Calculated properties

Mo at the (11-24)[1-100] symmetric tilt grain boundary in hcp Ru, occupying Ru lattice sites, 3.1 solutes per nm² / DFT-r2SCAN / shortest Mo-Ru distance 2.59 Å / Bader charge of the Mo solute 0.84 e / expansion normal to the boundary, relative to the clean one 0.01 Å